| Formula | Space group | Method | Formation enthalpy [eV per atom] |
|---|---|---|---|
| BaCaSi | P-62m, no. 189 | r2SCAN | -0.48 |